crystal; space group; case; method; remark; result
amorphous indium-zinc oxide (1:1 In:Zn); -; "O atom (bonded to 4 Zn; 3.16 Å from the defect) at interstitial H (charge -1; as H on metal; nearest metals In at 1.8 Å, In at 2.7 Å, Zn at 2.9 Å, In at 2.9 Å and Zn at 3.5 Å)"; DFT (r2SCAN); "not checked against measurements; a learned potential made the glass; the structure isn't a minimum in HSE06; usually not the lowest form at this charge; without the cell's charged background, about 0.2 eV higher per unit of positive charge; with the core hole its sign may differ"; "initial-state O 1s binding-energy shift (relative to its element's mean in the defect-free film) 0.01 eV; initial-state O 1s binding-energy shift (relative to the same atom without the defect) -0.04 eV"
Cu(100) (clean surface); -; "N atom (in H8NSi3; bonded to 3 Si, and to Cu of the surface) of reacted trisilylamine (split into H8NSi3 (on Cu) and H (on Cu)), coverage 0.99 per nm²"; PBEsol ΔSCF on r²SCAN+rVV10 geometries; "not checked against measurements; other products may be lower"; core-level N 1s binding-energy shift (relative to N bonded to 3 Si in gaseous SiH3(NSi2H6), after adding the adsorbate-free surface's work function) -1.34 eV
V_O near the a-La2O3/a-SiO2 interface; -; 0.3 Å into the amorphous SiO2 from interface 1, total charge 0, reaction: the O vacancy + H2 → 2 H on its cations; hybrid DFT (HSE06); "one path at one site in one model; may include a change elsewhere in the stack; not checked against measurements"; "energy of the initial state relative to the neutral site alone and H2 in the gas 0.49 eV; energy of the transition state relative to the neutral site alone and H2 in the gas 0.55 eV; energy of the final state relative to the neutral site alone and H2 in the gas -0.47 eV"
reaction N2H4* + Cl* → NH2NH* + HCl* on Ir(111) precovered with 7.8 Cl per nm²; -; 1.03 nm² cell; harmonic transition-state theory on r²SCAN+rVV10//rev-vdW-DF2; "the same calculation in rev-vdW-DF2 missed its lab check on clean surfaces' barriers; the barrier may be too high, as the path starts above the reactants' lowest state; the layer rearranges into a higher form than its reference, and a lower one may exist; the search may have missed a lower arrangement of the layer"; log10 of the backward rate constant in s⁻¹ (300 °C, per site at unit coverages) 10.1
Si; -; bismuth-vacancy complex, charge 0, spin 1/2, about Cs symmetry, nucleus: Bi with 3 Si at 2.71 Å, part of the defect, 3.35 Å from the atom with the most spin; hybrid DFT (HSE06); "the ground state is unsure; may be spin-contaminated; the isotropic part lacks core polarization"; "isotropic ²⁰⁹Bi hyperfine coupling a 1854 MHz; axial ²⁰⁹Bi hyperfine coupling b (A∥ = a + 2b) 67.5 MHz"
CH3 on ruthenium(0001) with a Me-amd precoverage of 3.1 per nm²; -; 1.59 nm² cell, Me-amd: N,N'-dimethylacetamidinate; rev-vdW-DF2; "this method missed its lab check on clean surfaces; the clean surface's cell may differ in width"; change in adsorption energy from the clean surface (positive if weaker) 0.59 eV
AlTiN2; I4_1/amd, no. 141; He trapped at a vacancy of N, He next to 2 Ti and 1 Al and 3 N; DFT (r2SCAN); -; "vibrational energy ħω of He in the fixed host (lowest of three modes) 65 meV; vibrational energy ħω of He in the fixed host (middle of three modes) 78 meV; vibrational energy ħω of He in the fixed host (highest of three modes) 105 meV"
Ni at the coherent interface of Rh(111) with Ru(0001); -; one solute atom per 0.75 nm², matched at 1:1 surface cells, rotated by 0°, Ru strained by -0.6% and -0.6%; DFT (PBEsol); "the same calculation in r2SCAN missed its lab check; an idealized interface, with no sites tried inside the Ru; the conductor would break within itself first"; Rice-Wang change in the work of separation per solute atom (negative if embrittling) (solute on the Rh fracture surface) -0.03 eV
GaN; -; scandium atom occupying a gallium lattice site next to a nitrogen interstitial, charge +1, Cs symmetry, local vibrational mode: the 2nd highest of 2, in a phonon gap; HSE06 at r²SCAN's lattice; its lab check passed, but had no case like this; harmonic wavenumber 384 cm-1
Al(N(CH3)2)2 adsorbed on Al/Ru-terminated RuAl(110); -; -; rev-vdW-DF2; this method missed its lab check; formation energy (against Al(s), CH4(g), NH3(g) and H2(g)) 1.03 eV
monoclinic Ga2O3; -; calcium atom occupying a gallium lattice site next to a fluorine atom occupying an oxygen lattice site, in its lowest form at each charge; hybrid DFT (HSE06); not checked against measurements; "relaxation volume (charge 0) 13.0 Å³; slope of the formation energy with tensile biaxial strain in the (001) plane (charge 0) -229 meV/%; slope of the formation energy with tensile strain under uniaxial stress along [100] (charge 0) -52 meV/%"
Mo(110) (clean); -; "band of the up-and-down vibration of H bonded to three Mo (mixed with the in-plane vibration of H bonded to three Mo; one mode per cell) at the reacting site before the step Me* + H* → CH4 (earlier: CH4 dissociates at a bond to H), 1.1 nm² cell"; DFT (PBEsol); not checked against measurements; infrared intensity (per cell, field normal to the surface) 0.3 km/mol